Calculated properties

NaCl-type AlN with 12.5% Li and 12.5% P substitution on the cation sublattice, stress-free, one quasi-random Al36Li6P6N48 cell by r2SCAN+rVV10 → average Bader charge of Al 2.54 e, average Bader charge of P 3.19 e, average Bader charge of Li 0.87 e, average Bader charge of N -2.41 e
layered hexagonal AlN co-doped with 16.7 cat% Ca and 16.7 cat% Si, held flat, clamped to the wurtzite phase's (0001) plane at +1% biaxial strain, one quasi-random Al32Ca8Si8N48 cell by r2SCAN+rVV10 → average Bader charge of Al 2.51 e, average Bader charge of Ca 1.38 e, average Bader charge of Si 3.11 e, average Bader charge of N -2.42 e
antipolar orthorhombic (Pbca) HfO2 with Al on 9.38% of the cation sites and V on 9.38% of the cation sites, stress-free, one quasi-random Hf26Al3V3O64 cell by r2SCAN+rVV10 → average Bader charge of Al 2.60 e, average Bader charge of Hf 2.73 e, average Bader charge of V 2.32 e, average Bader charge of O -1.34 e
Al$_{0.75}$Sc$_{0.25}$N in the sodium chloride structure with Si occupying 4.17% of the cation positions and C occupying 4.17% of the anion positions, stress-free, one quasi-random Al34Sc12Si2C2N46 cell by r2SCAN+rVV10 → average Bader charge of Al 2.53 e, average Bader charge of Sc 1.88 e, average Bader charge of Si 3.00 e, average Bader charge of N -2.37 e, average Bader charge of C -2.73 e
layered hexagonal AlN co-doped with 16.7 cat% Zn and 16.7 cat% Ti, held flat, clamped to the wurtzite phase's (0001) plane at +3% biaxial strain, one quasi-random Al32Zn8Ti8N48 cell by r2SCAN+rVV10 → average Bader charge of Al 2.52 e, average Bader charge of Zn 1.15 e, average Bader charge of Ti 2.05 e, average Bader charge of N -2.21 e
rock salt AlN with B on 8.33% of the cation sites and Gd on 8.33% of the cation sites, stress-free, one quasi-random Al40B4Gd4N48 cell by r2SCAN+rVV10 → average Bader charge of Al 2.52 e, average Bader charge of Gd 1.90 e, average Bader charge of B 2.25 e, average Bader charge of N -2.45 e
zincblende Al$_{0.75}$Sc$_{0.25}$N with 8.33% of the anion sites occupied by As, stress-free, one quasi-random Al36Sc12N44As4 cell by r2SCAN+rVV10 → average Bader charge of Al 2.46 e, average Bader charge of Sc 1.86 e, average Bader charge of N -2.34 e, average Bader charge of As -2.06 e
layered hexagonal (held flat) AlN with O on 6.25% of the anion sites and compensating vacancies on 2.08% of the cation sites, clamped to the wurtzite phase's (0001) plane at +1% biaxial strain, Al47N45O3 cell by r2SCAN+rVV10 → average Bader charge of Al 2.53 e, average Bader charge of N -2.53 e, average Bader charge of O -1.76 e
AlN:Hf with compensating cation vacancies, layered hexagonal with the layers fixed flat, cation-site fractions 6.25% Hf and 2.08% vacant, clamped to the wurtzite phase's (0001) plane at +1% biaxial strain, one quasi-random Al44Hf3N48 cell by r2SCAN+rVV10 → average Bader charge of Al 2.52 e, average Bader charge of Hf 2.34 e, average Bader charge of N -2.46 e
NaCl-type Al$_{0.75}$Sc$_{0.25}$N with 8.33% Ca and 8.33% Zr substitution on the cation sublattice, stress-free, one quasi-random Al28Sc12Zr4Ca4N48 cell by r2SCAN+rVV10 → average Bader charge of Al 2.51 e, average Bader charge of Sc 1.89 e, average Bader charge of Ca 1.38 e, average Bader charge of Zr 2.35 e, average Bader charge of N -2.25 e
polar orthorhombic (Pca21) HfO2 with Al on 6.25% of the cation sites and Ta on 6.25% of the cation sites, clamped to the polar phase's (001) plane at 0% biaxial strain, in its own lowest orientation, one quasi-random Hf28Al2Ta2O64 cell by r2SCAN+rVV10 → average Bader charge of Al 2.60 e, average Bader charge of Hf 2.73 e, average Bader charge of Ta 3.04 e, average Bader charge of O -1.37 e
polar orthorhombic Hf$_{0.25}$Zr$_{0.75}$O$_2$ (space group 29) with cation-site Al at 12.5% and compensating O vacancies on 3.12% of the O sublattice, stress-free, one quasi-random Zr21Hf7Al4O62 cell by r2SCAN+rVV10 (remark: a more distorted form of the stress-free polar phase is lower) → average Bader charge of Al 2.59 e, average Bader charge of Zr 2.68 e, average Bader charge of Hf 2.72 e, average Bader charge of O -1.38 e